Calculated properties

orthorhombic ordered Al0.5Ga0.5B2 (Immm) was studied in DFT-r2SCAN, where its density of states within about 0.4 eV of the Fermi level equals 0.130 states/eV per atom. Within DFT-HSE06, tetragonal Ti3MoRu3Co (P4mm) ((100) in-plane biaxial strain of +3%) is found to have a magnetic moment of 0.31 μB per atom. Within DFT-PBEsol, cubic Rh7Cd (Fm-3m) (remark: without LO-TO splitting) is found to have a highest zone-center phonon of 262 cm⁻¹. Within optB88-vdW, Ga3PAs2 (C2/m) (C2/m order with 56% unlike pairs) is found to have a density of states within about 0.4 eV of the Fermi level of 0.472 states/eV per atom. Within TM, InMnI3 (C2/m) (remark: doubtful: it includes the strain energy of another functional's geometry) is found to have a formation energy of -0.57 eV per atom. orthorhombic SnSi2 (Pmna) (+3% axial strain in the [010] direction) was studied in DFT-r2SCAN, where its lattice constant a equals 4.007 Å, its lattice constant b equals 12.92 Å, its lattice constant c equals 5.653 Å, its density equals 3.967 g/cm³, its mean distance to the nearest neighbour equals 2.460 Å and its shortest distance from Sn to its first shell of neighbours equals 2.618 Å. Within MACE-MPA-0 (machine-learned potential), CoTl2 (Fddd) is found to have a lowest optical phonon at the zone centre (negative if imaginary) of -49.66 cm⁻¹. Within DFT (LDA), SnGeSe2 (P21/m) (remark: doubtful: it includes the strain energy of another functional's geometry) is found to have an energy relative to the P21/c order of 8.893 meV/atom.